First-principles data

Crystal & Symmetry & Theory & Remark & Energy released in the reaction with solid sulfur [eV per S atom] \\
\hline
ordered CoGe0.5Si0.5 & No. 4 & r2SCAN & the crystal is unstable & 1.14 \\